tetragonal ordered Mg$_{0.25}$Hg$_{0.75}$S (space group I$\bar{4}$2m) / PET-OMat-S+D3(BJ) (machine-learned potential) / cell volume per atom 24.9 Å^3/atom
trigonal ZrTaSnTe$_6$ (space group P3m1) / r2SCAN+D3(BJ) / cell volume per atom 30.2 Å^3/atom